Simulation summary

Formula	Symmetry	System	Theory	Remark	Result
a Si dangling bond (backed by three O) near the interface of SiO2 on Si(001) (model 3)	-	3.6 Å into the amorphous SiO2 from interface 2, Fermi level at the VBM of Si, against H2 molecules	HISS	one site in one model; not checked against measurements	defect formation energy at charge +1, measured from the H-passivated configuration of the site 1.76 eV; defect formation energy at charge 0, measured from the H-passivated configuration of the site 2.04 eV; defect formation energy at charge -1, measured from the H-passivated configuration of the site 4.31 eV
hexagonal lanthanum oxide	-	Zn at the La position, net magnetization 0 μB (q = -1), 1 μB (q = -2)	DD-r2SCAN	one charge is never the lowest (negative U); the host also self-traps holes; such values missed their lab check	vertical optical emission energy, defect to valence band, charge -2 before capture 3.77 eV
clean surface of InGaZnO₄ in the amorphous phase	-	O atom (bonded to Ru) of intact adsorbed RuO4, areal coverage of 0.86 per square nanometer	r2SCAN ΔSCF on r2SCAN+rVV10 geometries	its lab check passed, but had no case like this; one small patch, and a learned potential made the glass; less sure, as electrons probably drifted into a level that the hole pulls down	O 1s XPS binding energy referred to the vacuum level of the surface before adsorption and calibrated to a single measured peak 537.17 eV; O 1s BE shift from the substrate signal 1.14 eV; final-state term of ΔE_B(O 1s) relative to the substrate peak -1.49 eV
Ir(111) with a quarter monolayer of O adsorbed at fcc hollows in a (2×2) pattern	-	surface Ir atom (bonded to 9 Ir, and to Si of the adsorbate; 1.2 Å below the adsorbate-free surface's top heavy atom) beside reacted SiH2I2 (split into HISi (on Ir and O), OH (with O from the slab, with no bond to the surface) and I (on Ir)), areal coverage of 0.98 per square nanometer	RPBE ΔSCF on r2SCAN+rVV10 geometries	its lab check passed, but had no case like this; other products may be lower	Ir 4f7/2 core-electron binding energy (CEBE) from E_F on a scale anchored to one measured line 60.65 eV; Ir 4f7/2 BE shift from the substrate signal -0.16 eV
hafnium silicate	No. 141	O vacancy, net magnetization 1 μB (q = -1), 0 μB (q = -2)	DD-r2SCAN	one charge is never the lowest (negative U); the spin is unsure; a lower electronic state was found	generalized coordinate change ΔQ, charge states -1/-2 3.42 amu^½ Å; largest single-atom relaxation between charge states -1 and -2 0.23 Å
reaction Sc(SH)₂(g) + e⁻ → Sc(SH)⁺(g) + SH(g) + 2e⁻	-	-	ωB97M-V//ωB97X-D3(BJ)	not checked against measurements	E_th (thermochemical, 0 K) 10.06 eV
gaseous Ru(acac)(CO)	-	name: (acetylacetonato)(carbonyl)ruthenium	r2SCAN-D4//ωB97X-D3(BJ)	not checked against measurements; a ground state's spin is unsure; not a one-electron transition, so may not be a spectrum's first strong band	VDE of the anion 1.85 eV
acetic acid adsorbed on α-cristobalite SiO2(101) with 2.4 OSiMe3 and 2.4 OH per nm²	-	coverage 0.61 per nm², reacted: C3H7O2 (with CH3 from the surface, on Si)	RPBE-D3//r2SCAN+rVV10	not checked against measurements; one of several forms of this termination; other products may be lower	ΔE_ads, reactive, from the gas phase (exothermic < 0) -0.77 eV
the aqueous cleavage of the Si-Ge bond of SiH3-GeH3 (a cluster model of SiGe) by HF	-	3 further explicit waters, etchant at 1 mol/L, associative path	ωB97M-V/C-PCM//B3LYP-D4	this method missed its lab check; ωB97M-V's barriers for Ge and SiGe are far above those from measured etch rates	ΔG‡(25 °C, largest rise from reactants or any earlier minimum) 94.0 kJ mol⁻¹; log10 of the pseudo-first-order Eyring rate constant per bond in s⁻¹ at 25 °C and 1 mol/L etchant -3.7
reaction Ru(EtCp)2* + H* → Ru(EtCp)* + EtCpH* on Ru(0001) precovered with 5.0 H per nm²	-	1.59 nm² cell, EtCpH: 1-ethylcyclopentadiene	r2SCAN+rVV10//rev-vdW-DF2	the same calculation in rev-vdW-DF2 missed its lab check on clean surfaces' barriers; the search may have missed a lower arrangement of the layer; only an estimate, as no saddle converged	energy barrier measured from the isolated adsorbed reactants 2.03 eV
c-boron nitride	-	Co at an interstitial site	DD-RSH-CAM	-	Co–N nearest-neighbour bond length for charge +3 1.83 Å; Co–B nearest-neighbour bond length for charge +2 1.80 Å; Co–B nearest-neighbour bond length for charge +1 1.76 Å; Co–N nearest-neighbour bond length for charge 0 1.77 Å; Co–N nearest-neighbour bond length for charge -1 1.69 Å
β-Si₃N₄(0001) surface terminated with 6.0 OH nm⁻² and 6.0 NH nm⁻²	-	full inhibitor layer of (dimethylamino)trimethylsilane (bound by SiMe3(NMe2) + H* → SiC3H9* + C2H7N), 1.50 nm² periodic slab, molecular surface concentration 2.0 nm⁻²	r2SCAN+rVV10	the slab has a lower form	⟨d(Si–O)⟩ for bonds to the surface 1.66 Å; average Bader charge on each molecule's largest adsorbed fragment 0.87 e; supercell dipole moment change from the uninhibited surface, positive when the positive end points to the vacuum 0.92 e Å
pseudomorphic Ir overlayer on Cu(111)	-	-	r2SCAN+rVV10 in VASP	this method missed its lab check on wetting	−E_ads per atom for the first monolayer, relative to free atoms (positive = bound) 7.03 eV; burial energy per atom of the first monolayer, below the substrate's top layer 0.09 eV
4-atom Ag cluster on clean Ge(100), p(2×2) asymmetric-dimer reconstruction	-	putative global minimum, unreacted with the surface	rev-vdW-DF2	the same calculation in r2SCAN+rVV10 missed its lab check; may include a change of the surface itself	energy gain per atom on clustering of isolated adatoms (positive if clustering is favourable) 0.42 eV
Cl on O's site in amorphous In-Ga-Zn oxide (In:Ga:Zn = 5:1:3)	-	-	HISS	a learned potential made the glass; not checked against measurements; the sites that gave a value needn't be typical	SD over sites of the energy of incorporation from ½Cl₂ into an existing oxygen vacancy (charge 0 before, +1 after, Fermi level at the conduction band edge) 0.56 eV; SD over sites of the energy of incorporation from ½Cl₂ into an existing oxygen vacancy (charge +2 before, +1 after, Fermi level at the conduction band edge) 1.02 eV
the gas-phase dissociative ionization e⁻ + Se(SMe)2 → Se(SMe)⁺ + SMe + 2 e⁻	-	-	r2SCAN-D4//ωB97X-D3(BJ)	not checked against measurements	E_th (thermochemical, 0 K) 10.53 eV
indium nitride	No. 186	(0001) intrinsic stacking fault with ...ABABCACA... stacking, 3% out-of-plane tensile strain, with work against the resulting constant stress counted in the energy, periodic array with 47 Å spacing	TASK on r2SCAN geometries	not checked against measurements	calculated bandgap narrowing 0.056 eV; valence-band offset relative to the perfect crystal (positive when the edge is higher) 0.029 eV; conduction band offset relative to the perfect crystal (positive upward) -0.027 eV
the aqueous cleavage of the Si-Si bond of Si(BH3⁻)(SiH3)(OH)-SiH3 (a cluster model of silicon with boron) by HF	-	3 further explicit waters, etchant at 1 mol/L, direct path with no adduct	ωB97M-V/SMD//B3LYP-D4	this method missed its lab check	ΔG‡(25 °C, largest rise from reactants or any earlier minimum) 97.2 kJ mol⁻¹; log10 of the pseudo-first-order Eyring rate constant per bond in s⁻¹ at 25 °C and 1 mol/L etchant -4.2; decimal logarithm of the second-order Eyring rate coefficient per bond in dm³ mol⁻¹ s⁻¹ at 25 °C and infinite dilution -4.2
CuAl2	I4/mcm	antisite disorder, long-range order parameter -0.01, where 1 is ordered and 0 random, atoms at rest, averaged over directions	LDA + Kubo-Greenwood on PBEsol geometries	not checked against measurements; the lattice partly rebuilt itself on relaxing; a cell changed shape, which a film might not allow	ρ_0 42.1 micro-ohm cm
TS of the protolysis TaCl₅(g) + CH₃OH(g) → Ta(CH₃O)Cl₄(g) + HCl(g)	-	along the singlet reaction coordinate	ωB97X-D3(BJ)	-	r_H–Cl (forming bond) 1.42 Å; MBO of the forming H–Cl bond 0.69
the gas-phase dissociative ionization e⁻ + InH3(SMe2) → InH2(SMe2)⁺ + H + 2 e⁻	-	-	ωB97M-V//ωB97X-D3(BJ)	not checked against measurements	E_th (thermochemical, 0 K) 8.70 eV
surface reaction CH₂CC_ads → CHCC_ads + H_ads on RhAl(110), Al/Rh termination	-	-	rev-vdW-DF2	this method missed its lab check	activation barrier relative to the adsorbed reactant 1.10 eV
Br₂ adsorption on Si(100)-2×1 with a single H on each atom of every dimer	-	molecularly adsorbed at 0.85 per nm²	r2SCAN+rVV10	at best metastable, as a reacted form is lower in r2SCAN+rVV10	net Bader charge of the adsorbate -0.13 e; vacuum level shift upon adsorption 0.36 eV
cristobalite-like germanium diselenide	No. 122	Mo at the Ge position	HSE06 hybrid DFT	-	zero-phonon line energy E_ZPL for capture of an electron by the defect with charge +1 1.66 eV; lattice relaxation energy for electron capture by the +1 charge state 0.30 eV; average phonon energy for electron capture in charge state +1 27 meV; lower-bound estimate of the Huang–Rhys parameter S for electron trapping in charge state +1 11.3; classical energy barrier to non-radiative electron capture by the defect in charge state +1 1.52 eV; E_em (radiative e⁻ capture, initial charge +1) 1.35 eV